Hf2ZrVO8 (P-42m) by DFT-PBEsol -> magnetic moment 0.08 μ_B/atom
rhombohedral Pb₃CdSnS₅ (#160) by MACE-MPA-0 (machine-learned potential) -> E_form -0.50 eV atom⁻¹